Simulation summary

monoclinic HfO2 [No. 14], nitrogen substitutional on oxygen (N_O), 3-coordinate O site, mean O–Hf bond length 2.08 Å, spin-only moments 1 μB (charge 0) and 0 μB (charge -1), charge -1 in a higher-lying local minimum / r²SCAN (remark: one charge is never the lowest (negative U); the host also self-traps holes; such barriers missed their lab check, and real ones can be far lower) / Marcus capture barrier (hole capture at charge -1) 0.03 eV
α-cristobalite SiO2(101) with 4.9 single silanols per nm², C atom (in C2H4O; bonded to H, O and C, and to O of the surface) of reacted MeCHO (turned into C2H5O2 (with OH from the slab, on Si)), coverage 0.61 per nm² / HSE06 ΔSCF on r2SCAN+rVV10 geometries (remark: its lab check passed, but had no case like this; other products may be lower) / core-level C 1s binding energy (from the vacuum level of the adsorbate-free surface, calibrated to one measured line) 293.99 eV
polar orthorhombic (Pca21) HfO2 with La on 3.12% of the cation sites and Ta on 3.12% of the cation sites, stress-free, one quasi-random Hf30LaTaO64 cell, single domain, axis 1 the long one and 3 along the polarization as counted from fluorite / HSE06 (remark: not checked against measurements) / piezoelectric constant e33 -1.40 C/m² / piezoelectric constant e31 -2.14 C/m² / piezoelectric constant e32 -1.44 C/m² / piezoelectric constant e15 -0.34 C/m² / piezoelectric constant e24 0.56 C/m²
a-InGaZnO4 (cooling rate 270 K/ps), O atom (of a hydroxyl; neighbours Ga at 2.02 Å (which has 5 O), Zn at 2.07 Å (5 O), In at 2.23 Å (5 O); H at 0.974 Å; 0.97 Å from the defect) at interstitial H (charge +1; as a hydroxyl; nearest metals Zn at 2.6 Å, Ga at 2.7 Å, In at 2.7 Å, Zn at 2.7 Å and Zn at 2.8 Å) / r2SCAN ΔSCF (remark: a learned potential made the glass; without the cell's charged background, about 0.2 eV higher per unit of positive charge) / core-level O 1s binding-energy shift (relative to its element's mean in the defect-free film) 1.65 eV
rutile TiO2–ZrO2 with (101) superlattice ordering, 1 and 1 cation planes in turn, stress-free, space group Pc, the ideal rutile cell's axes, single domain at 0 K and fixed strain / LDA (remark: the same calculation in r2SCAN+rVV10 missed its lab check; the cell is polar, so this may be a frozen ferroelectric's response; undoped rutile TiO2 comes out much too soft) / permittivity between fields of ±1 MV/cm (normal to the layers) 62.5 / polarization induced by 1 MV/cm (normal to the layers, in the stiffer sense) 5.44 μC/cm² / energy density stored at 1 MV/cm (normal to the layers, in the stiffer sense) 2.68 J/cm³ / polarization induced by 1 MV/cm (normal to the layers, in the softer sense) 5.45 μC/cm² / energy density stored at 1 MV/cm (normal to the layers, in the softer sense) 2.69 J/cm³
Σ3 (111)[1-10] symmetric tilt grain boundary in fluorite NiSi2 / PBEsol (remark: not checked against measurements) / grain boundary energy 0.862 J/m²
gas-phase reaction BCpMe2 → BMe2 + Cp / a collision-limit estimate on PBE0-D3(BJ) (remark: not checked against measurements) / log10 of an upper bound on the high-pressure rate constant in s⁻¹ (200 °C) -18.6 / log10 of an upper bound on the high-pressure rate constant in s⁻¹ (300 °C) -11.8 / log10 of an upper bound on the high-pressure rate constant in s⁻¹ (400 °C) -7.1
gaseous Ru(CO)2(CNMe)⁻, doublet, anion of: dicarbonyl(methyl isocyanide)ruthenium / ωB97X-D3(BJ) / highest Hirshfeld spin population on one carbonyl ligand 0.16 / Hirshfeld spin population on the methyl isocyanide ligand 0.10
beta-N4Si3 [No. 176], platinum substitutional on silicon (Pt_Si), net spin moment: 1 μB for charge -1, 0 μB for charge -2 / DD-r2SCAN (remark: the spin is unsure; a lower electronic state was found; such values missed their lab check) / vertical emission energy if radiative (electron capture at charge -1) 2.33 eV / vertical photoionization energy (electron release from charge -2) 4.13 eV / vertical emission energy if radiative (hole capture at charge -2) 2.82 eV / vertical photoionization energy (hole release from charge -1) 4.63 eV
hydroxylated hexagonal La2O3(0001) (10.0 OH/nm²), Cl atom (in ClMoO2; bonded to Mo) of the adsorbed product of the step O-H* + MoO2Cl2 → O-MoO2Cl* + HCl, 0.83 nm⁻² coverage / r2SCAN on r2SCAN+rVV10 geometries (remark: one of several forms of this termination; the surface is metastable, as it has a lower form; the product may have lower forms; a little less sure, as it converged slowly) / Bader charge of Cl (with the core hole, counting its charge) 0.05 e / adsorbate's gain of Bader electrons with the core hole (which overstates the charge transfer) 0.26
clean, 2×1-reconstructed (001) face of silicon, band of the Si-H stretch of SiH2 bonded to Ge and Si (one mode per cell) at the reacting site after the step Si2H6(g) → Si2H5* + H* (at the two atoms of one dimer (bare Si and bare Ge)), 2.4 nm² supercell / PBEsol (remark: the product may have lower forms) / harmonic wavenumber 2122 cm-1
Pca2₁ ZrO2 with 12.5% Al on cation sites and 6.25% F on anion sites, σ = 0, Zr28Al4O60F4 SQS (one configuration), lowest path found for P reversal of 32 f.u., no constraint on the path / r²SCAN (remark: not checked against measurements; the polar phase is strongly distorted; a more distorted form of the stress-free polar phase is lower) / switching barrier 29.2 meV per formula unit
gaseous Se(OH)(OEt)⁻, doublet, anion of: ethoxo(hydroxo)selenium / ωB97X-D3(BJ) / zero-point energy 2.229 eV
W (110), bare, reaction [C5H4N]* + Mo(PhEt)2 → [C5H4N]Mo(PhEt)* + PhEt (Mo(PhEt)2 = bis(ethylbenzene)molybdenum) at a full inhibitor layer of pyridine (bound by pyridine → C5H4N* + ½ H2; 4.7 per nm²), less one molecule per cell,, A = 1.48 nm², P = 10 Pa / transition-state theory on rev-vdW-DF2//r2SCAN+rVV10 (remark: not checked against measurements; from a constrained structure, not a true saddle; the top may be a constrained point on the way into the layer; with estimated vibrations) / log10 of the rate constant of the reaction from the adsorbed state in s⁻¹ (250 °C) -14.2
ferroelectric LiNbO3, chromium in an interstitial position (Cr_i) / r2SCAN with HSE06 band edges (remark: a lower state may be missing; less sure for a partly filled d or f shell; an unsure finite-size correction; the host's gap is unsure; the guest may have taken a host atom's site) / transition level above valence band (+4/+3) 1.83 eV / transition level below conduction band (+4/+3) 3.20 eV
monoclinic (P21/c) ZrO2 with La on 18.8% of the cation sites and compensating vacancies on 4.69% of the O sites, stress-free, one quasi-random Zr26La6O61 cell / r2SCAN+rVV10 (remark: not checked against measurements) / Hill bulk modulus 149 GPa / Hill shear modulus 70 GPa
amorphous multicomponent oxide with In, Ga and Zn cations in a mole ratio of 2:2:1, O atom (bonded to 2 In, 1 Ga and 1 Zn at 1.84 to 2.34 Å), defect-free quenched configuration #1 / HSE06 on r2SCAN geometries (remark: such values missed their lab check; a learned potential made the glass) / quadrupole coupling C_Q of ¹⁷O 3.56 MHz
Si at the Σ5 (310)[001] symmetric tilt grain boundary in bcc Mo, one solute atom per 0.78 nm² / r²SCAN (remark: only its sign was checked against measurements) / Rice-Wang change in the work of separation per solute atom (negative if embrittling) (solute at its most stable site on either fracture surface) -1.02 eV / change in the work of separation per area (solute at its most stable site on either fracture surface) -0.21 J/m²
am-Al2O3 with a surface OH concentration of 7.2 per nm², surface O atom (bonded to 3 Al; accepting an H bond from O; 2.9 Å below the adsorbate-free surface's top heavy atom) beside intact adsorbed thiophene, 0.90 nm⁻² coverage / PBEsol ΔSCF on r2SCAN+rVV10 geometries (remark: its lab check passed, but had no case like this; one small patch, and a learned potential made the glass; the surface is metastable, as it has a lower form; a bond of the surface opens) / core-level O 1s binding energy (from the vacuum level of the adsorbate-free surface, calibrated to one measured line) 535.96 eV / core-level O 1s binding-energy shift (relative to the substrate's own line) -0.08 eV
a-Ga-Zn-O (cation ratio Ga:Zn = 5:1), Zn atom (bonded to 4 O; 2.46 Å from the defect) at an O vacancy (charge 0; the missing O was bonded to 2 Ga and 1 Zn; nearest metals Ga at 1.6 Å, Ga at 1.8 Å, Zn at 2.5 Å, Ga at 3.0 Å and Ga at 3.3 Å) / r²SCAN (remark: not checked against measurements; a learned potential made the glass; with the core hole its sign may differ) / initial-state Zn 1s binding-energy shift (relative to its element's mean in the defect-free film) 0.61 eV / initial-state Zn 1s binding-energy shift (relative to the same atom without the defect) 0.46 eV
heavily P-doped 4H-SiC (P6_3mc) with 2.08% substitution on the Si sublattice (1.0×10²¹ cm⁻³), periodic supercell, dopant charge state q = 0, k site next to 4 C, undoped r2SCAN cell parameters, site point group 3m, SOC not included / TASK on r2SCAN geometries (remark: not checked against measurements; another form is close in energy, and other methods may prefer it) / band velocity relative to the undoped band's (corrected for the array's band folding, at the Fermi surface) 0.98 / spectral weight kept by the unfolded band (at the Fermi surface) 96 % / share of the band on P (at the Fermi surface) 4.1 % / share of the band on the replaced atom before doping (at the Fermi surface) 1.2 %
nitrogen at the coincidence-lattice interface between the (111) face of Cu and the (0001) face of Ru, areal solute density 1/0.72 nm⁻², commensurate 13:12 surface cells, θ = 16.1°, ε(Ru) = -2.7%, -2.7% / PBEsol (remark: the same calculation in r2SCAN missed its lab check; an idealized interface, with no sites tried inside the Ru; the conductor would break within itself first) / Rice-Wang change in the work of separation per solute atom (negative if embrittling) (solute on the Cu fracture surface) 1.06 eV
the reaction Al(N(CH3)2)3* + TiF4* → Al(N(CH3)2)3F* + TiF3* on Al-terminated γ-TiAl(110) / RPBE//rev-vdW-DF2 (remark: this method puts whole depositions too far uphill; may include the slab's own magnetism) / reaction energy (each species adsorbed separately) 0.67 eV
a 2-atom W cluster on monolayer MoS2, unreacted with the surface / HSE06+D3(BJ)//r2SCAN+rVV10 (remark: the same calculation in r2SCAN+rVV10 missed its lab check; rests on an intact structure that is metastable against reacting with the surface) / energy of the heaped or upright form less the flat-lying form 0.81 eV